Q: What does rVV10 give for a bismuth substitutional on niobium (Bi(Nb)) (site 1 of 2) in niobium trisulphide-I (substitution level 1/8)?
A: The N(E) within ~0.4 eV of E_F is 0.174 states/eV per atom.

Task: estimate the hybrid DFT (HSE06) result for a niobium substitutional on tantalum (Nb(Ta)) (site 3 of 3) in Ta₃WO₆ (space group R3) (substitution level 1/12) (remark: doubtful: the cells may differ in a second way, such as a distortion that only some of them made, so their differences needn't come from the stated change).
Answer: N(E) within ~0.4 eV of E_F 0.101 states/eV per atom

Q: What does DFT-PBEsol give for Ti₂Pt₂GeSi (space group R3m) (remark: doubtful)?
A: The static dielectric constant is 23.5.

Q: What does DD-r2SCANH give for a platinum substitutional on germanium (Pt(Ge)) in orthorhombic perovskite zinc metagermanate (substitution level 1/8)?
A: The theoretical largest energy gap near the Fermi level is 4.490 eV and the theoretical energy gap between occupied and unoccupied states is 4.490 eV.

Task: estimate the PET-MAD-S 1.6 (machine-learned potential) result for ordered Cs₀.₇₅Na₀.₂₅Te (space group Immm) (remark: without LO-TO splitting).
Answer: top zone-centre optical mode 187 cm⁻¹

Q: What does DFT (r2SCAN) give for a neutral tin-on-germanium antisite defect (Sn(Ge)) (site 1 of 3) in SnGe₄O₉ (space group C2) (supercell size: 28 atoms)?
A: The mean outward displacement of first-shell atoms from the defect site is 0.135 Å and the largest displacement of a host atom is 0.147 Å.

Task: estimate the hybrid DFT (HSE06) result for Ni₂InSn₂ (space group Pmmn) (remark: doubtful).
Answer: N(E) within ~0.2 eV of E_F 0.247 states/eV per atom

Q: What does DFT (r2SCAN) give for Zr2Co2Zn (space group C2/m)?
A: The N(E) within ~0.4 eV of E_F is 0.848 states/eV per atom.

Task: estimate the hybrid DFT (HSE06) result for a gold substitutional on silver (Au(Ag)) (site 1 of 2) in Ag₃PSe₄ (space group Pmn2₁) (x_Au = 8.33%) (remark: doubtful: this method may have relaxed the cell to another structure than the given one).
Answer: theoretical largest energy gap near the Fermi level 1.318 eV and theoretical energy gap between occupied and unoccupied states 1.318 eV

Q: What does MS-B86bl give for a copper substitutional on iridium (Cu(Ir)) in IrPt (space group P4/nmm) (substitution level 1/16) (remark: doubtful: the average over energy may be far from the value at the Fermi level itself, and can even change the other way)?
A: The N(E) within ~0.4 eV of E_F is 1.093 states/eV per atom.

Q: What does GAM give for CaLaYAg (space group P4mm) (remark: doubtful: it includes the strain energy of another functional's geometry)?
A: The formation enthalpy is 0.00 eV atom⁻¹.

Task: estimate the hybrid DFT (HSE06) result for Zn substituting for Pt (next to 12 Pt) in Pt7Cu (space group Fm-3m) (1 in 28).
Answer: N(E) within ~0.4 eV of E_F 0.747 states/eV per atom